First-principles data

crystal; space group; functional; shear modulus (Hill average) [GPa]; Young's modulus (Hill average) [GPa]; elastic constant C11 [GPa]; elastic constant C12 [GPa]; elastic constant C13 [GPa]; elastic constant C33 [GPa]
trigonal Hf7ZrC3N5; P3m1, no. 156; PET-MAD-S 1.6 (machine-learned potential); 150.2; 368.4; 445.3; 100.4; 103.2; 522.8